crystal; symmetry; system; theory; result
PtCo4Ni3; Pmm2, no. 25; biaxially strained by +2% in the (010) plane; EAM (force field); volume 11.5 Å³/atom
Ga4AlBN6; P3m1, no. 156; -; GW (G0W0 from HSE06); calculated smallest direct gap 4.147 eV
AuNaS; Cmcm, no. 63; -; DFT-PBEsol; formation energy -0.62 eV/atom
TaW3; Immm, no. 71; biaxially strained by -3% in the (100) plane; WC; "density of states within about 0.2 eV of the Fermi level 0.394 states/eV per atom; mean Fermi velocity 7.995 10⁵ m/s"
VNi7Ge2; I4/mmm, no. 139; pressure: 6 GPa; AM05; density of states within about 0.2 eV of the Fermi level 0.414 states/eV per atom
CaTaNO2; P4/mmm; -; DFT (r2SCAN); "density 6.921 g/cm³; mean distance to the nearest neighbour 2.159 Å; lattice constant a 3.969 Å; lattice constant c 4.067 Å; mean distance from the Ca site to its 12 nearest neighbours 2.830 Å"
RuPt3; Pm-3m; -; WC; formation energy 0.06 eV/atom
Cs3RhF6; Fm-3m, no. 225; -; DFT (r2SCAN); volume 21.4 Å³/atom